With r²SCAN, we obtain for Y3NiHfN5 (R3m) a volume of 14.2 Å³/atom.